DFT results

According to ωB97M-V/SMD//B3LYP-D4, the wet-chemical oxidation of the In-As bond in InAs (In(OH)2(H2O)-AsH2 cluster) by aqueous H2O2 containing H3O⁺ (3 additional explicit water molecules, 1 M preassociated etchant, stepwise oxidation) (remark: this method missed its lab check; includes the metal's uptake of water; the metal may hold too few waters) has an electronic energy of the post-reaction complex with respect to the separated reactants of -410.8 kJ mol⁻¹.
According to ωB97M-V/SMD//B3LYP-D4, the aqueous cleavage of the Ge-O bond of Ge(OH)3-OSi(OH)3 (a cluster model of SiGe's oxide) by H2O2 (keeping its O-O bond) (3 additional explicit water molecules, 1 M etchant, associative mechanism) (remark: this method missed its lab check) has an electronic energy of the post-reaction complex with respect to the separated reactants of -37.5 kJ mol⁻¹.
According to ωB97M-V/SMD//B3LYP-D4, the aqueous cleavage of the Si-N bond of Si(NH2)2F-NHSiH3 (a cluster model of silicon nitride) by OH⁻ (4 further explicit waters, etchant at 1 mol/L, associative path) (remark: this method missed its lab check) has an electronic energy of the post-reaction complex with respect to the separated reactants of -105.9 kJ mol⁻¹.
At the ωB97M-V/SMD//B3LYP-D4 level, the aqueous cleavage of the Si-N bond of Si(OSi(OH)3)(OH)2-NHSiH3 (a cluster model of nitride with silica on it) by OH⁻ (3 further explicit waters, etchant at 1 mol/L, associative path) (remark: this method missed its lab check) shows an electronic energy of the post-reaction complex with respect to the separated reactants of -140.0 kJ mol⁻¹.
At the ωB97M-V/SMD//B3LYP-D4 level, the wet-etch step in which H2SO4 in water breaks the Ga-As bond of the GaAs cluster model Ga(OH)2(H2O)-AsH2 (pathway with the new ligand coordinating to the metal first, 3 additional explicit waters, preformed etchant complex at 1 mol/L) (remark: this method missed its lab check; includes the metal's uptake of water; the metal may hold too few waters) shows an electronic energy of the post-reaction complex with respect to the separated reactants of -108.3 kJ mol⁻¹.
According to ωB97M-V/SMD//B3LYP-D4, the reaction of the HF2⁻ anion with Si(OH)3–SnH3 (model compound for SiGeSn) that cleaves the Si–Sn linkage in water (3 additional explicit water molecules, 1 M etchant, associative mechanism) (remark: this method missed its lab check) has an electronic energy of the post-reaction complex with respect to the separated reactants of -155.6 kJ mol⁻¹.
According to ωB97M-V/SMD//B3LYP-D4, the aqueous cleavage of the B-O bond of B(OH)2-OPO(OH)2 (a cluster model of borophosphosilicate glass) by water (neat H₂O, associative path, 3 added explicit H₂O) (remark: this method missed its lab check) has an electronic energy of the post-reaction complex with respect to the separated reactants of -75.1 kJ mol⁻¹.
At the ωB97M-V/SMD//B3LYP-D4 level, the F⁻-induced scission of the Zr–O bond of Zr(OH)3-OSi(OH)3 (a model cluster for Zr silicate) in water (3 extra explicit H2O, [etchant] = 1 M, incoming ligand coordinates to the metal first) (remark: this method missed its lab check; includes the metal's uptake of water; the metal may hold too few waters; forms with a further bridge, which can be much lower, were left out) shows an electronic energy of the post-reaction complex with respect to the separated reactants of -115.6 kJ mol⁻¹.
At the ωB97M-V/SMD//B3LYP-D4 level, the aqueous cleavage of the Si-O bond of Si(OH)3-OAs(OH)2 (a cluster model of arsenic-doped oxide) by water (helped by H3PO4) (3 further explicit waters, etchant at 1 mol/L, associative path) (remark: this method missed its lab check) shows an electronic energy of the post-reaction complex with respect to the separated reactants of -49.5 kJ mol⁻¹.
At the ωB97M-V/SMD//B3LYP-D4 level, the W–O bond-breaking reaction in the etching of WO3 by aqueous HF2⁻ with NH4⁺, modeled by the WO2(OH)-OWO2OH cluster (pathway with the new ligand coordinating to the metal first, 3 additional explicit waters, preformed etchant complex at 1 mol/L) (remark: this method missed its lab check; includes the metal's uptake of water; the metal may hold too few waters; forms with a further bridge, which can be much lower, were left out) shows an electronic energy of the post-reaction complex with respect to the separated reactants of -111.0 kJ mol⁻¹.
At the ωB97M-V/SMD//B3LYP-D4 level, the rupture of the Si–N linkage of Si(OH)3–NHSi(OH)3 (a molecular model of silicon nitride) on reaction with the F⁻ ion in water (3 additional explicit water molecules, 1 M etchant, associative mechanism) (remark: this method missed its lab check) shows an electronic energy of the post-reaction complex with respect to the separated reactants of -91.4 kJ mol⁻¹.
According to ωB97M-V/SMD//B3LYP-D4, the aqueous cleavage of the Ge-Si bond of GeH(OH)2-SiH3 (a cluster model of SiGe) by F⁻ (3 further explicit waters, etchant at 1 mol/L, associative path) (remark: this method missed its lab check) has an electronic energy of the post-reaction complex with respect to the separated reactants of -62.0 kJ mol⁻¹.